Simulation summary

Formula & Symmetry & Case & Method & Remark & Surface energy per unit area [J m⁻²] \\
\hline
Sc$_{4}$IrCu$_{2}$Zn intermetallic & R-3m & (10-10)-oriented surface, 4.0 Å film & HSE06 & doubtful: it includes the strain energy of another functional's geometry & 1.55 \\
(100)-oriented cesium calcium bromide surface & Cmcm & 8.6 Å film & HSE06 & - & 0.26 \\
RaCd2As2 & P-3m1 & (11-20) surface, 9.1 Å film & r2SCAN+rVV10 & doubtful: it includes the strain energy of another functional's geometry & 0.67 \\
(110)-oriented ZnHgSSe surface & P222$_{1}$ & 16.3 Å film & WC & doubtful: it includes the strain energy of another functional's geometry & 0.26 \\
(010)-oriented cadmium sulfide surface & Pmmn & 12.7 Å film & SevenNet-0 (machine-learned potential) & - & 0.22 \\
Be2SnGeP4 & I-4 & (100) surface, 10.5 Å film & r2SCAN & doubtful: the cells may differ in a second way, such as a distortion that only some of them made, so their differences needn't come from the stated change & 1.09 \\
SrRhSn intermetallic & P4/nmm & (100)-oriented surface, 11.2 Å film & WC & doubtful: it includes the strain energy of another functional's geometry & 0.81 \\
(11-20)-oriented Al$_{3}$GaAs$_{3}$Sb surface & P3m1 & 10.2 Å film & MACE-MPA-0 (machine-learned potential) & - & 0.50 \\